DFT results

transition-state theory on ωB97M-V//r2SCAN+rVV10 gives the reaction HfCl4 → HfCl3* + Cl* at a full inhibitor layer of butanoic acid (bound by nPrCOOH + OH* → C4H7O2* + H2O; 5.0 per nm²) on non-crystalline HfO2 with 6.7 surface OH groups per square nanometer (1.19 nm² surface unit cell, gas-phase pressure of 10 Pa) (remark: not checked against measurements; from a constrained structure, not a true saddle; in the adsorbed product the ligand only bridges to the surface; one patch of a glass that a learned potential made; other bonds change too; the inhibitors move aside, over an unknown barrier; the top may be a constrained point on the way into the layer; the top of the way in, as none of the reaction's own was located; with estimated vibrations) a log10 of the reverse rate constant in s⁻¹ (250 °C) of -0.7.